Task: estimate the DFT-HSE06 result for Cs2MnI6 in Fm-3m (remark: doubtful: the cell isn't fully relaxed).
Answer: heat of formation -1.06 eV/atom

Task: estimate the SOGGA result for a Pd dopant on a Ni site (next to 1 Mn and 7 Zn) in MnNi3Zn2 in P-3m1 (site fraction 1/18).
Answer: N(E) within ~0.4 eV of EF 0.547 states/eV per atom, spin polarisation near the Fermi level -18.33 %, cell spin magnetic moment 26.44 μ_B and largest on-site spin moment 3.313 μ_B

As measured, undoped MgGeP2 (sphalerite, F-43m) has a band gap of 2.0 eV.
Q: What does DFT-HSE06 give for a W dopant on a Mg site in MgGeP2 (magnesium germanium phosphide) in I-42d (with 25% tungsten)?
A: The calculated largest energy gap near the Fermi level is 0.281 eV and the calculated energy gap between occupied and unoccupied states is 0.000 eV.

Task: estimate the DFT (LDA) result for a S dopant on a Br site in a sheet of CdMn2Br6 (site fraction 1/24).
Answer: E_vac − E_CBM 6.10 eV

Task: estimate the DFT-PBEsol result for Sr2BiF2 in I4/mmm (remark: without LO-TO splitting).
Answer: highest Γ-point phonon frequency 301 cm^-1

Q: What does DFT-PBEsol give for Ti5RhPd4 in P4/mmm?
A: The N(E) within ~0.2 eV of EF is 1.196 states/eV per atom, the G_VRH is 59.74 GPa, the Hill-averaged Young's modulus is 161.4 GPa, the elastic stiffness c11 is 248.2 GPa, the elastic stiffness c12 is 127.2 GPa and the elastic stiffness c13 is 152.3 GPa.

Q: What does DFT-r2SCAN give for a neutral As-on-P antisite in B2PAs in Cm (36-atom supercell under +1.2% (10-10) biaxial strain ({211} of the parent cubic lattice))?
A: The calculated largest energy gap near the Fermi level is 1.095 eV and the calculated energy gap between occupied and unoccupied states is 1.095 eV.

Q: What does r²SCAN+rVV10 give for Sb substituting for As in Sc2PAs in P4/mmm (1 in 8)?
A: The substitution energy E_sub is 1.52 eV.

Q: What does PBEsol+D3(BJ) give for the neutral Se vacancy (site 1 of 3) in Zn2SeTe in Cm (relative to the pure elements, supercell of 36 atoms) (remark: doubtful: it includes the strain energy of another functional's geometry)?
A: The formation energy is 3.61 eV.

Task: estimate the DFT-HSE06 result for an As dopant on a W site (5-fold site) in triclinic La2W2O9 (site fraction 1/4).
Answer: cell parameter a 7.040 angstrom, lattice parameter b 7.241 angstrom, unit cell dimension c 7.258 angstrom, average distance from the dopant site to its 5 nearest neighbors 1.773 angstrom and relative change in mean atomic volume -2.086 %

Q: What does DFT-r2SCAN give for a neutral O interstitial in Si3C in Cmcm (32-atom cell, C-rich)?
A: The formation energy is -3.13 eV.

Q: What does r²SCAN+SOC give for the (11-20) surface of Zr3N2 in R3m (8.0 Å film) (remark: doubtful: it includes the strain energy of another functional's geometry)?
A: The surface energy γ is 2.21 J m⁻².